HSE06 hybrid DFT predicts that TlYBeF6 in P21/m has a theoretical least direct gap of 6.86 eV, a theoretical band gap with spin-orbit coupling of 6.36 eV and a theoretical least direct gap with spin-orbit coupling of 6.52 eV.
HSE06 hybrid DFT predicts that KCaPmBr6 in P-31c (remark: 4f levels left out) has a theoretical least direct gap of 5.55 eV.
HSE06 hybrid DFT gives TlTaOI4 in C2 a theoretical least direct gap of 1.63 eV, a theoretical band gap with spin-orbit coupling of 1.05 eV and a theoretical least direct gap with spin-orbit coupling of 1.36 eV.
HSE06 hybrid DFT predicts that NH4CuPO4·H2O in P21/c has a theoretical least direct gap of 4.34 eV.
r2SCAN+rVV10 gives Na5AuSe12 in P21 a theoretical least direct gap of 1.20 eV and a theoretical band gap with spin-orbit coupling of 1.09 eV.
HSE06 hybrid DFT predicts that KLaSiS4 in P21/m has a theoretical least direct gap of 3.61 eV and a theoretical band gap with spin-orbit coupling of 3.54 eV.
HSE06 hybrid DFT gives MnV2Se4 in C2/m a theoretical least direct gap of 1.20 eV.
HSE06 hybrid DFT predicts that In2SnI2Br2 in C2/m has a theoretical least direct gap of 1.75 eV, a theoretical band gap with spin-orbit coupling of 1.63 eV and a theoretical least direct gap with spin-orbit coupling of 1.67 eV.
HSE06 hybrid DFT gives CdMnIn2Cl6 in R-3 a theoretical least direct gap of 3.62 eV.
HSE06 hybrid DFT predicts that Rb2Cd3Cl8 in C2/m has a theoretical least direct gap of 5.13 eV and a theoretical band gap with spin-orbit coupling of 5.04 eV.
HSE06 hybrid DFT predicts that Rb2Na2ThTe4 in C2/m has a theoretical least direct gap of 2.09 eV, a theoretical band gap with spin-orbit coupling of 1.93 eV and a theoretical least direct gap with spin-orbit coupling of 1.93 eV.
HSE06 hybrid DFT predicts that FePS3 in C2/m has a theoretical least direct gap of 2.77 eV.